{"compound": "LaNiZnAl", "space_group": "R3m", "method": "OFR2", "formation enthalpy [eV per atom]": -0.4}
{"compound": "Cu2InGaS4", "space_group": "I-4, tetragonal", "system": "under +5.4% shear between [001] and [110]", "method": "LDA (VWN)", "calculated VBM–CBM gap [eV]": 0.3}
{"compound": "Hg3ZnSTe3", "space_group": "Amm2, orthorhombic", "method": "TASK", "calculated VBM–CBM gap [eV]": 0.0}
{"compound": "NaAg3HfS4", "space_group": "P-43m", "method": "DFT (PBEsol)", "formation enthalpy [eV per atom]": -0.8}